DFT results

TaVSi4 (space group P6222, hexagonal) / PET-OMat-S (machine-learned potential) / shear modulus (Hill average): 124.9 GPa / Young's modulus (Hill average): 303.5 GPa / energy relative to the P2 order: 6.492 meV/atom / Poisson's ratio (Hill average): 0.215 / longitudinal speed of sound in a polycrystal: 7.073 km/s / transverse speed of sound in a polycrystal: 4.259 km/s
PdCoB2 (space group Pmn21, orthorhombic) / PET-OMat-S (machine-learned potential) / shear modulus (Hill average): 81.82 GPa / Young's modulus (Hill average): 220.1 GPa